low-cristobalite SiO2 (101) facet terminated by single silanols at 4.9/nm², Mo atom (in C10H24MoN3; bonded to 3 N, and to O of the surface) of the adsorbed product of the step O-H* + Mo(NtBu)2(NMe2)2 → O-Mo(NtBu)2(NMe2)* + HNMe2, coverage 0.61 per nm²
functional: r2SCAN+rVV10
remark: the product may have lower forms
length of the shortest molybdenum–nitrogen bond: 1.74 Å
Mo-N bond length (max): 1.94 Å
r(Mo_ads–O_surf): 1.92 Å
height z (z = 0 at the top heavy atom of the adsorbate-free surface): 1.5 Å